{"formula": "YGa2N3", "sg": "P3m1", "xc": "r²SCAN", "lattice constant a [Å]": 3.347, "unit cell dimension c [Å]": 8.361}
{"formula": "HgCd₂S₂Se", "sg": "P3m1", "xc": "HSE06", "calculated band gap [eV]": 0.9}
{"formula": "corundum-type In₂O₃", "sg": "R-3c", "xc": "r²SCAN", "calculated smallest direct gap [eV]": 1.817, "measured": "In2O3 (cubic, Ia-3): band gap 2.8 eV (direct)"}
{"formula": "WPt", "sg": "P4/mmm", "xc": "GGA-PBE", "density of states N(E) averaged over approximately E_F ± 0.2 eV [states/eV per atom]": 0.735, "mean Fermi velocity ⟨v_F⟩ [10⁵ m/s]": 4.559}